Computed values

Compound  Space group  System  Theory  Remark  Energy difference ΔE with respect to the R-3m phase [meV atom⁻¹]
Mg3ZnO4  Pm-3m  -  LDA (VWN)  doubtful: it includes the strain energy of another functional's geometry  -5.03
MgS2  R-3m  initialized in the C2/m phase  PET-MAD-S 1.6 (machine-learned potential)  -  0.00
1T-WS2  P-3m1  -  r²SCAN+rVV10  doubtful: it includes the strain energy of another functional's geometry  3.96
3C-GaP  -  -  WC  doubtful: it includes the strain energy of another functional's geometry  -127.5
Ag  Fm-3m  -  PET-OMat-S (machine-learned potential)  -  0.07
ZrCl  F-43m  -  DFT (r2SCAN)  doubtful: it includes the strain energy of another functional's geometry  1233
ordered InP0.5As0.5  R3m  -  PW91  -  -215.9
CuAu-ordered In0.5Ga0.5Sb  -  -  revPBE+D3(BJ)  doubtful: it includes the strain energy of another functional's geometry  -34.01
LiGaO2  P4/mmm  -  MACE-MPA-0 (machine-learned potential)  -  165.4
AuAg3  P63/mmc  -  DFT-PBE  doubtful: it includes the strain energy of another functional's geometry  -13.60
TiS  F-43m  -  PET-OMat-S (machine-learned potential)  -  367.5
L12 CoNi3  Pm-3m  -  DFT (LDA)  doubtful: it includes the strain energy of another functional's geometry  19.70
ordered Ti0.5Zr0.5O2  Cmmm  -  DFT (LDA)  doubtful: it includes the strain energy of another functional's geometry  -56.99
AgBiS2  P4/mmm  -  DFT-PBEsol  -  98.08
h-MgO  P63/mmc  -  MACE-MPA-0 (machine-learned potential)  -  -16.12
CdCl2  Fm-3m  -  DFT (LDA)  doubtful: it includes the strain energy of another functional's geometry  201.6
CaGe2  Cmmm  -  PET-OMat-S (machine-learned potential)  -  99.56
PtTe  Fm-3m  -  DFT (r2SCAN)  doubtful: it includes the strain energy of another functional's geometry  169.2
bcc Sb  -  -  DFT (LDA)  doubtful: it includes the strain energy of another functional's geometry  183.8
2H-Si0.5Ge0.5  -  -  GFN1-xTB (tight binding)  -  17.01
GeSb2Te4  R3m  -  PET-MAD-S 1.6 (machine-learned potential)  doubtful: it includes the strain energy of another functional's geometry  -138.0
6H-GeC  -  initial structure: P63mc, variant 2  DFT (LDA)  -  -100.5
6H-CdI2  P3m1  -  LDA (VWN)  -  0.00
ordered Sc0.5Al0.5N  I41/amd  -  DFT-PBEsol  -  44.33
Bi2Se3  C2/c  -  PBE+D3(BJ)  -  87.10
lonsdaleite (C)  P63/mmc  -  LCBOP (force field)  doubtful: it includes the strain energy of another functional's geometry  38.86
NiFe  Pm-3m  -  EAM (force field)  -  -80.35
HfZrO4  Cmmm  -  DFT-PBE  -  -44.38
CaC2-II  C2/c  -  r²SCAN+D4  doubtful: it includes the strain energy of another functional's geometry  -49.63
4H-SiC  -  -  GFN1-xTB (tight binding)  -  -588.1
awaruite (Ni3Fe)  -  -  MEAM (force field)  -  -84.59
2H-AuAlO2  -  -  DFT (r2SCAN)  doubtful: it includes the strain energy of another functional's geometry  -0.02